Computed values

At the r²SCAN level, the palladium silicide PdSi (Pnma, no. 62) (MnP-type, b < a < c, (001)[010] shear, all other stress components relaxed) (remark: the structure may change to another form before the highest stress) shows a Pd–Pd distance for the most elongated Pd–Pd neighbor pair under 11.4% shear strain of 3.162 Å, a Pd–Pd distance for the most elongated Pd–Pd neighbor pair under 12.2% shear strain of 3.210 Å and a Pd–Pd distance for the most elongated Pd–Pd neighbor pair under 14% shear strain of 3.289 Å.